Within r2SCAN, YRu2GeSi (space group I4mm) (+2% biaxial strain in the (001) plane) (remark: without LO-TO splitting) is found to have an ω_max(Γ) of 377 cm⁻¹.

Within vdW-DF-cx, CuNiCrS4 (space group I222) is found to have a DOS near EF (about ±0.4 eV) of 0.558 states/eV per atom and an enthalpy of mixing ΔH_mix from the I-42m end members Cu2CrS4 and Ni2CrS4 of 4.719 meV atom⁻¹.